According to DFT-PBEsol, L21 MnFe₂Ge (remark: without LO-TO splitting) has a highest optical phonon frequency at Γ of 275 cm^-1.
According to DFT-HSE06, CaBiS₂Cl in #12 (remark: without LO-TO splitting) has a highest optical phonon frequency at Γ of 315 cm^-1.
At the SevenNet-0+D3(BJ) (machine-learned potential) level, Be₂Zn₃Se₄Te in #160 (remark: without LO-TO splitting) shows a highest optical phonon frequency at Γ of 528 cm^-1.
At the DFT-HSE06 level, B19 WIr (-2.25% biaxial strain in the (010) plane, other dimensions held) (remark: without LO-TO splitting) shows a highest optical phonon frequency at Γ of 218 cm^-1.
According to DFT-PBEsol, NaZnSeH in #166 (remark: without LO-TO splitting) has a highest optical phonon frequency at Γ of 1637 cm^-1.
According to DFT-PBEsol, Cd₄Se₂STe in #6 (remark: without LO-TO splitting) has a highest optical phonon frequency at Γ of 258 cm^-1.
At the PET-MAD-S 1.6 (machine-learned potential) level, SrCaAu₂ in #225 (remark: without LO-TO splitting) shows a highest optical phonon frequency at Γ of 169 cm^-1.
According to DFT-PBEsol, Mg2CdO3 in P-3m1 (+0.8% biaxial strain in the (10-10) plane) (remark: without LO-TO splitting) has a highest optical phonon frequency at Γ of 572 cm^-1.
At the r2SCAN+rVV10 level, AlBN2 in Pm (-1% uniaxial strain along [100]) (remark: without LO-TO splitting) shows a highest optical phonon frequency at Γ of 1425 cm^-1.
At the DFT-r2SCAN level, LaScIn2O6 in R-3 (remark: without LO-TO splitting) shows a highest optical phonon frequency at Γ of 591 cm^-1.
According to EAM (force field), Ti₃TaNi₂ in #42 (remark: without LO-TO splitting) has a highest optical phonon frequency at Γ of 332 cm^-1.
According to DFT-r2SCAN, Cd₄HgTe₅ in #44 (remark: without LO-TO splitting) has a highest optical phonon frequency at Γ of 152 cm^-1.